Calculations on tetragonal Fe4Ir in I4/m with DFT (r2SCAN) yield a Js of 2.25 T and a spin polarization at the Fermi level of -18 %.
Calculations on TiCo6Si6 in P6/mmm with DFT (r2SCAN) yield a Js of 0.071 T and a spin polarization at the Fermi level of 1 %.
Calculations on triclinic C24H26Cl2CoN4O16 in P-1 with r2SCAN+rVV10 yield a Js of 0.050 T.
With DFT (r2SCAN), we obtain for orthorhombic Fe4RhPt in Cmmm a Js of 2.02 T and a spin polarization at the Fermi level of -68 %.
With DFT (r2SCAN), we obtain for monoclinic Co7Ir3 in C2/m a Js of 1.57 T and a spin polarization at the Fermi level of -52 %.
Calculations on La4Ge2Te in I-42d with DFT (r2SCAN) yield a Js of 0.087 T and a spin polarization at the Fermi level of 18 %.
With r2SCAN+U, we obtain for Cs3K3CoF8 in C2/m a Js of 0.10 T.
Calculations on Mo3Fe3C in Fd-3m with DFT (r2SCAN) yield a Js of 1.01 T and a spin polarization at the Fermi level of 15 %.
With DFT (r2SCAN), we obtain for triclinic Cu3OF5 in P-1 a Js of 0.24 T and a spin polarization at the Fermi level of -100 %.
Calculations on trigonal Tl3Mn2VF9 in P-3m1 with r2SCAN+U yield a Js of 0.15 T.
Calculations on monoclinic Eu3Si2As4 in P2_1/c with r2SCAN+rVV10 yield a Js of 1.11 T and a spin polarization at the Fermi level of 85 %.
With r2SCAN+U, we obtain for CsBa2PuO6 in P21/c a Js of 0.059 T.
Calculations on trigonal RbNiFeF6 in P312 with r2SCAN+U yield a Js of 0.24 T.
Calculations on CsV(SO4)2 in P-3 with r2SCAN+U yield a Js of 0.13 T.
With DFT (r2SCAN), we obtain for rhombohedral Ti3Nb3Bi2 in R32 a Js of 0.13 T and a spin polarization at the Fermi level of -9 %.
With r2SCAN+U, we obtain for cubic Cu5FeO8 in F-43m a Js of 0.25 T.
With DFT (r2SCAN), we obtain for trigonal FrK2Yb(PO4)2 in P-3m1 a Js of 0.053 T.
With DFT (r2SCAN), we obtain for tetragonal Ta2Ni9Cu in P4/mmm a Js of 0.037 T and a spin polarization at the Fermi level of -55 %.
Calculations on orthorhombic UNb3O10 in Fddd with r2SCAN+U yield a Js of 0.061 T.
With r2SCAN+rVV10, we obtain for triclinic C18H28CuN6O10 in P-1 a Js of 0.021 T.
With r2SCAN+U, we obtain for Li5CrF8 in Cmmm a Js of 0.26 T.
With DFT (r2SCAN), we obtain for tetragonal CrCo14Ni in P4/mmm a Js of 1.51 T and a spin polarization at the Fermi level of -67 %.
Calculations on NaMg(SO4)2 in P-3m1 with DFT (r2SCAN) yield a Js of 0.076 T and a spin polarization at the Fermi level of -99 %.
Calculations on Co3Ni7 in C2/m with DFT (r2SCAN) yield a Js of 1.19 T and a spin polarization at the Fermi level of -70 %.